formula; space group; system; theory; remark; result
CuS2F; C2221; -; r²SCAN+rVV10; -; "rms displacement along one axis at 0 K (Cu) 0.050 Å; rms displacement along one axis at 0 K (S) 0.053 Å; rms displacement along one axis at 0 K (F) 0.068 Å"
BaSbF6; C2/m; -; r²SCAN shifted to the HSE06 gap; -; efficiency of an ideal solar cell 0.5 μm thick by direct absorption 5.8 %
monoclinic perovskite lanthanum vanadium trioxide; -; -; r²SCAN+U; -; distance to the next valence band of its spin 0.00 eV
SrHgTi2O6; C2/c; -; r²SCAN; -; "quadrupole coupling size (Hg) 490 MHz; highest NQR line (Hg) 246 MHz"
magnesium cobalt manganese oxide (MgCoMn3O8); Cm, No. 8; -; r²SCAN+U; -; "other spins edge below the valence band top 0.24 eV; other spins edge above the conduction band bottom 0.74 eV"
Y-Ir compound Y7Ir3; P63mc, No. 186; -; r²SCAN; -; "field gradient Vzz (Ir) 20.3 ×10²¹ V/m²; field gradient's asymmetry (Ir) 0.60; quadrupole coupling size (Ir) 401 MHz; highest NQR line (Ir) 212 MHz"
Y2OCl2; C2/m, No. 12; -; r²SCAN+rVV10; -; "nearest neighbours (Y–O) 2.21 Å; nearest neighbours (Y–Cl) 2.75 Å"
MoN2; P63/mmc; O on N's site; HSE06; -; "transition level above valence band (+1/0) 0.82 eV; transition level below conduction band (+1/0) 0.76 eV; transition level above valence band (0/-1) 0.92 eV; transition level below conduction band (0/-1) 0.66 eV"
Pr4Ga2O9; P21/c; Pr on Ga's site, site 4e at 0.15 0.19 0.62, in the growth that favours it most; r²SCAN with HSE06 band edges; further charges may be stable; formation energy with Fermi level in mid gap 2.00 eV
Cu3POSe3; Cm; -; r²SCAN; -; "rms displacement at 298 K (O, a) 0.109 Å; rms displacement at 298 K (O, b) 0.112 Å; rms displacement at 298 K (O, c) 0.090 Å; rms displacement at 298 K (Se, a) 0.108 Å; rms displacement at 298 K (Se, b) 0.105 Å; rms displacement at 298 K (Se, c) 0.103 Å"
BaTi2O5; Pnma; interstitial O, in the growth that favours it most; r²SCAN with HSE06 band edges; -; formation energy with Fermi level at valence band top (charge +2) -0.06 eV
Mg-Ir-In compound Mg2Ir2In; Immm, No. 71; -; r²SCAN; -; "field gradient Vzz (Ir) -28.1 ×10²¹ V/m²; field gradient's asymmetry (Ir) 0.32"
Ni-Ru-Ir compound NiRu4Ir4; I4/mmm, No. 139; Ir-193 Moessbauer spectrometry; r²SCAN; -; "quadrupole splitting (Ir) 0.67 mm/s; field gradient Vzz (Ir) 4.31 ×10²¹ V/m²; field gradient's asymmetry (Ir) 0.25"
barium yttrium titanium oxide (Ba2YTiO6); Fm-3m, No. 225; -; r²SCAN; -; "spin wave stiffness 700 meV Å²; exchange stiffness 1.9 pJ/m"
Cu2S; P43212; -; HSE06 + SOC; -; undoped Seebeck coefficient with scattering by density of states (900 K) -920 μV/K
Mn-Ni-Pt compound MnNi5Pt6; Cmmm, No. 65; -; r²SCAN + SOC; -; "magnetic anisotropy constant 1.66 MJ/m³; magnetic anisotropy energy 0.28 meV per magnetic atom; magnetic anisotropy field 5.4 T; magnetic hardness parameter 1.87; bound on the energy product 119 kJ/m³"
lanthanum indium oxide (La3InO6); Cmc21, No. 36; Ni(In) defect; r²SCAN with HSE06 band edges; -; unpaired electrons (charge +3) 0.00
LaY2Ni9; R-3m; -; r²SCAN + SOC; -; "orbital moments (spins along c, La) -0.006 μB; orbital moments (spins along c, Y) -0.003 μB; orbital moments (spins along a, La) -0.005 μB; orbital moments (spins along a, Y) -0.003 μB"
Mg2PtGe; P63/mmc; -; r²SCAN; -; "field gradient Vzz (Pt) 9.57 ×10²¹ V/m²; field gradient's asymmetry (Pt) 0.00"
film of Sr3BiN(100) on silver pertechnetate (001); -; -; r²SCAN+rVV10; -; interface dipole -3.30 eV
Ca3AuAl3Sn2; P-62m; 197Au Mössbauer spectrum; r²SCAN; -; "quadrupole splitting (Au) -0.11 mm/s; field gradient Vzz (Au) -1.04 ×10²¹ V/m²; field gradient's asymmetry (Au) 0.00"
CrTi on amorphous SiO2; -; -; r²SCAN; a learned potential made the glass; unrelaxed work of separation 2.680 J/m²
cubic boron monophosphide; -; P(i) defect; DD-RSH-CAM; -; "transition level above valence band (+1/0) 0.58 eV; transition level below conduction band (+1/0) 1.37 eV; transition level above valence band (0/-1) 1.21 eV; transition level below conduction band (0/-1) 0.74 eV"
Zr2FeRu; P4/mmm; -; r²SCAN + SOC; -; "orbital moments (spins along c, Zr) -0.008 μB; orbital moments (spins along c, Fe) 0.025 μB; orbital moments (spins along a, Zr) -0.010 μB; orbital moments (spins along a, Fe) 0.022 μB"